First-principles data

HSE06 gives monoclinic Hg6Cd2SeS3Te4 (space group Pm) (remark: doubtful: it includes the strain energy of another functional's geometry) a formation energy of -0.33 eV/atom.
HSE06 gives LiMgLa2Rh2Si4 (space group C222) a formation energy of -0.82 eV/atom.
HSE06 predicts that tetragonal Lu2BiO2 (space group I4/mmm) (remark: doubtful: it includes the strain energy of another functional's geometry) has a formation energy of -2.76 eV/atom.
RPA@r2SCAN gives tetragonal Mg2Pd5PtB (space group I4mm) a formation energy of -0.62 eV/atom.
HSE06 gives cubic LaYRuPd (space group F-43m) (remark: doubtful: it includes the strain energy of another functional's geometry) a formation energy of -0.60 eV/atom.
MACE-MPA-0 (machine-learned potential) predicts that hexagonal Ti4CrAlC2 (space group P-6m2) has a formation energy of -0.50 eV/atom.
r2SCAN+D3(BJ) predicts that monoclinic ordered WS1.5Te0.5 (space group Cm) has a formation energy of -0.74 eV/atom.
r2SCAN gives triclinic In12C2PN3 (space group P1) a formation energy of 0.33 eV/atom.
vdW-DF3-opt1 gives Zr2PtGe (space group P21/m) (remark: doubtful: it includes the strain energy of another functional's geometry) a formation energy of -0.94 eV/atom.
HSE06 gives orthorhombic Cd5ZnS4Te2 (space group Pmm2) a formation energy of -0.67 eV/atom.
HSE06 gives monoclinic CaMg2Cu2 (space group C2/m) (remark: doubtful: it includes the strain energy of another functional's geometry) a formation energy of -0.08 eV/atom.
r2SCAN gives orthorhombic VRh5 (space group Cmmm) a formation energy of -0.29 eV/atom.
N12 predicts that InFe2Co9N3 (space group P-3m1) (remark: doubtful: it includes the strain energy of another functional's geometry) has a formation energy of -0.03 eV/atom.
AM05 predicts that Ba2RuO2Se2 (space group C2/m) (remark: doubtful: it includes the strain energy of another functional's geometry) has a formation energy of -1.73 eV/atom.
r2SCAN gives monoclinic Mn6CoNiP8 (space group Cm) (remark: doubtful: it includes the strain energy of another functional's geometry) a formation energy of -0.46 eV/atom.
PET-OMat-S (machine-learned potential) gives MgPb2HgSe4 (space group I-42m) a formation energy of -0.52 eV/atom.
LDA gives orthorhombic Ti2N2O (space group Cmc21) (remark: doubtful: it includes the strain energy of another functional's geometry) a formation energy of -2.06 eV/atom.
MACE-MPA-0 (machine-learned potential) predicts that cubic MnFe3Te4 (space group P-43m) (remark: not the ground state) has a formation energy of 0.07 eV/atom.
HSE06 predicts that tetragonal Ti4RuFe3 (space group P4/mmm) (remark: doubtful: it includes the strain energy of another functional's geometry) has a formation energy of -0.25 eV/atom.
SCAN+rVV10 predicts that tetragonal Au4Al3 (space group I4/mmm) (remark: doubtful: it includes the strain energy of another functional's geometry) has a formation energy of -0.56 eV/atom.
PET-OMat-S (machine-learned potential) gives EuCu2Si2 (space group I4/mmm) a formation energy of -0.49 eV/atom.
r2SCAN gives Ta2Pd18InGa3 (space group I4/mmm) a formation energy of -0.50 eV/atom.
LDA gives orthorhombic SrMgSn (space group Pnma) (remark: doubtful: it includes the strain energy of another functional's geometry) a formation energy of -0.62 eV/atom.
BEEF-vdW predicts that orthorhombic Mg2In5Bi (space group Pbam) (remark: doubtful: it includes the strain energy of another functional's geometry) has a formation energy of 0.02 eV/atom.
SG4 predicts that tetragonal Ti3GaN (space group P4/mbm) (remark: doubtful: it includes the strain energy of another functional's geometry) has a formation energy of -1.09 eV/atom.
PET-OMat-S (machine-learned potential) gives GeSb2Te4 (space group R-3m) a formation energy of 0.01 eV/atom. Measurements on GeSb2Te4 (R-3m) find a formation enthalpy of -79.14 kJ/mol (layered tetradymite-like, 298 K, silver-saturated, extrapolated from 455-505 K, EMF of galvanic cells).
r2SCAN+rVV10 gives orthorhombic InAl2As3 (space group Pmn21) a formation energy of -0.51 eV/atom.
r2SCAN gives monoclinic Ba2Pd2SeS3 (space group Pm) a formation energy of -1.43 eV/atom.
r2SCAN+D3(BJ) predicts that trigonal In5SbTe9 (space group P31m) has a formation energy of -0.34 eV/atom.
PBEsol gives orthorhombic Rb8K4As3P (space group Imm2) a formation energy of -0.27 eV/atom.
SG4 gives monoclinic Sr2Pd3AuSnGe3 (space group Cm) (remark: doubtful: it includes the strain energy of another functional's geometry) a formation energy of -0.68 eV/atom.
HSE06 predicts that orthorhombic BaSrZrS2Te2 (space group Cmcm) has a formation energy of -1.87 eV/atom.